Compound & Space group & Method & Net magnetic moment [μB per atom] & measured \\
\hline
Ir₂FeNb & P4/mmm & r²SCAN & 0.0 & - \\
CrMnGeF₆ & Cc & r2SCAN+U & 0.0 & - \\
BiYGdO₂ & I4mm & r²SCAN & 0.0 & - \\
Co6IrPt & P-6m2 & r²SCAN & 1.6 & - \\
RuMn₅Nb₆ & Immm & r²SCAN & 0.0 & - \\
CuMn₄Zr₅ & P4/mmm & r²SCAN & 0.0 & - \\
Sc₃Br₇Cl & Cm & r2SCAN+rVV10 & 0.1 & - \\
U₃Cu₂S₇ & P6₃ & r²SCAN & 0.5 & - \\
Ga₄Cr₃ & C2/m & r²SCAN & 0.0 & - \\
CuPt₂Pd₅ & Immm & r²SCAN & 0.0 & - \\
Au₄YGd₃ & Pmm2 & r²SCAN & 0.0 & - \\
CrKBrCl₂ & P4/mmm & r2SCAN+U+rVV10 & 0.8 & - \\
In₂MoTi₅ & I4/mmm & r²SCAN & 0.0 & - \\
Rb2Co3F8 & C2/m & r2SCAN+U & 0.7 & - \\
AgMgBa₂ & Amm2 & r²SCAN & 0.0 & - \\
Sr2MnRh4Ge3 & P-4m2 & r²SCAN & 0.0 & - \\
MnMo₅Ta₆ & Immm & r²SCAN & 0.0 & - \\
CuMn2S4 & Fd-3m & r²SCAN & 1.0 & - \\
Cr2Si2O7 & C2/m & r2SCAN+U & 0.0 & - \\
CsPuSeS & R3m & r2SCAN+rVV10 & 1.2 & - \\
GaEu & C2/m & r²SCAN & 0.0 & - \\
CuSO₄ & C2/c & r²SCAN & 0.0 & - \\
CoPd & Cmcm & r²SCAN & 1.2 & CoPd (Fm-3m): saturation moment per atom 1.16 μB (extrapolated to 0 K and infinite field, magnetic induction) \\
RaGdCuO₅B & P4bm & r2SCAN+U & 0.0 & - \\
La₆Ge₂Bi & Immm & r²SCAN & 0.3 & - \\
URb₂I₂Cl₄ & I4/mmm & r2SCAN+U & 0.2 & - \\
Ga₂Ni₂Y & P4/nmm & r²SCAN & 0.0 & - \\
Sr₄GeP & P4/mmm & r²SCAN & 0.1 & - \\
Cr₃TlO₈ & C2/m & r2SCAN+U & 0.0 & - \\
LiTi2Br8 & C2/m & r2SCAN+U+rVV10 & 0.1 & - \\
AgP₃O₉ & C222₁ & r²SCAN & 0.0 & - \\
Zn₅Mn₂ & C2/c & r²SCAN & 0.0 & - \\